[GGA-PBE] trigonal BaNa2S2 [P-3m1]: harmonic mean of the directional hole effective masses = 0.994 m_0, polycrystalline shear modulus in the Voigt-Reuss-Hill approximation = 20.54 GPa, Young's modulus (Voigt–Reuss–Hill average) = 51.33 GPa, C11 = 60.62 GPa, C12 = 20.37 GPa
[GGA-PBEsol] rhombohedral Cd2SSe [R3m], +1% equibiaxial strain in (0001): harmonic mean of the directional hole effective masses = 0.193 m_0, elastic strain energy = 1.237 meV atom⁻¹, mean in-plane stress (negative in compression) = 0.911 GPa
[RPBE] PtZrTiS6, sheet, +3% biaxial strain in its plane: harmonic mean of the directional hole effective masses = 0.466 m_0
[GGA-PBEsol] tetragonal tantalum dioxide chloride [P4/mmm] (remark: doubtful): harmonic mean of the directional hole effective masses = 1.751 m_0
[rev-vdW-DF2] tetragonal PtZnO2 [P4/nmm], -0.75% equibiaxial strain in (001) (remark: doubtful): harmonic mean of the directional hole effective masses = 0.371 m_0
[r2SCAN+rVV10] trigonal PbHgS2 [P3m1]: harmonic mean of the directional hole effective masses = 0.654 m_0
[RPBE] Ta2S5 [Pmmn]: harmonic mean of the directional hole effective masses = 1.114 m_0
[r2SCAN meta-GGA] tetragonal Pb2ZrHfO6 [P4mm]: harmonic mean of the directional hole effective masses = 0.590 m_0